DFT results

Q: What does r2SCAN+rVV10 give for a free-standing (111) slab of nonpolar orthorhombic (Pbcn) ZrO₂ with 5 cation layers (indexed on a 5.0 × 5.6 × 5.2 Å cell, with 4 H2O taken up on each face per 48 Å² cell) (remark: the same calculation in HSE06 missed its lab check; the Pbcn crystal isn't quite a minimum; some molecules are loosely bound and turn easily; sensitive to the arrangement of H; the k-mesh can miss a band edge)?
A: The average bulk-referenced IP of the two surfaces is 7.19 eV.